DFT results

With r2SCAN+SOC, we obtain for ordered Zr0.5Ti0.5Si2 (C2/m) a density of states within about 0.2 eV of the Fermi level of 0.554 states/eV per atom. With r2SCAN, we obtain for Ag4SrSb2 (R-3m) (fixed Ag4SrAs2 cell) a density of states within about 0.2 eV of the Fermi level of 0.152 states/eV per atom. With PBEsol, we obtain for AgYZn4 (P6/mmm) a density of states within about 0.2 eV of the Fermi level of 0.440 states/eV per atom, a shear modulus (Hill average) of 38.83 GPa, a Young's modulus (Hill average) of 101.7 GPa, an elastic constant C11 of 164.4 GPa, an elastic constant C12 of 62.54 GPa and an elastic constant C13 of 60.59 GPa. Calculations on Cu2CdSnSeTe3 (Cm) (+3% uniaxial strain along [010]) with AM05 yield a density of states within about 0.2 eV of the Fermi level of 0.046 states/eV per atom. Calculations on Co4Zn (I4/m) with LDA (VWN) yield a density of states within about 0.2 eV of the Fermi level of 1.258 states/eV per atom, a spin polarisation near the Fermi level of -67.70 % and a largest spin moment on one atom of 1.521 μB. Calculations on ScZrV2Sb2 (I4mm) with rev-vdW-DF2 yield a density of states within about 0.2 eV of the Fermi level of 0.565 states/eV per atom. Calculations on YCuMnGe2 (I-4m2) (+0.75% uniaxial strain along [110]) with HISS yield a density of states within about 0.2 eV of the Fermi level of 0.305 states/eV per atom, a spin polarisation near the Fermi level of -49.59 %, a largest spin moment on one atom of 4.220 μB, an energy relative to the unstrained cell of 0.410 meV/atom and a uniaxial stress, positive in tension of 0.973 GPa. Calculations on CoMoN2 (P6_3/mmc) with LDA yield a density of states within about 0.2 eV of the Fermi level of 0.702 states/eV per atom, a spin polarisation near the Fermi level of -79.41 % and a largest spin moment on one atom of 2.337 μB. With vdW-DF3-opt1, we obtain for PdPtAuCu2 (Cm) (at 10 GPa) a density of states within about 0.2 eV of the Fermi level of 0.418 states/eV per atom. With SCAN, we obtain for BaCuZn2 (R-3m) a density of states within about 0.2 eV of the Fermi level of 0.584 states/eV per atom and a mean Fermi velocity of 5.446 10⁵ m/s. With LDA, we obtain for MgNi2In (P63/mmc) (remark: doubtful) a density of states within about 0.2 eV of the Fermi level of 0.604 states/eV per atom. With r2SCAN, we obtain for Sc3AgZn3Si2 (P-62m) a density of states within about 0.2 eV of the Fermi level of 0.235 states/eV per atom.